First-principles data

| compound | system | functional | remark | result |
|---|---|---|---|---|
| the reaction Ru(CH3C(O)CHC(CH2)O)(acac)2* → Ru(acac)2* + CH3C(O)CHC(CH2)O* on Ru(0001) precovered with 15.7 Si per nm² | 1.59 nm² cell, acac: acetylacetonate | RPBE//rev-vdW-DF2 | the search may have missed a lower arrangement of the layer | activation energy (Ea) relative to the adsorbed reactant state 0.31 eV; reverse Ea relative to isolated adsorbed products 3.45 eV |
| the reaction Mo(N(CH3)2)3* → Mo(N(CH3)2)2* + N(CH3)2* on Mo(110) | - | rev-vdW-DF2 | this method missed its lab check | activation energy (Ea) relative to the adsorbed reactant state 0.54 eV |